crystal & space group & theory & formation energy [eV/atom] & expt. \\
\hline
Al2Si2O7 & C2/m & HSE & -2.9 & Al2Si2O7 (metakaolinite): formation enthalpy = -792.7 kcal/mol (298 K) \\
monoclinic HgV2O6 & C2/m & r²SCAN+D4 & -2.1 & - \\
rhombohedral In2Ga3O7 & R-3m & r²SCAN & -1.9 & - \\
hexagonal SnSb2 & P6/mmm & r²SCAN+rVV10 & 0.1 & - \\